Calculated properties

We ran MACE-MPA-0+D3(BJ) (machine-learned potential) on the $\mathrm{Vac_{Mg}}$[0] defect (site 1 of 2) in Mg2 S7 Se1 Zn6 [Cm, #8] (pure-element reservoirs, 32-atom supercell) and found that its E$_{form}$ is 5.13 eV.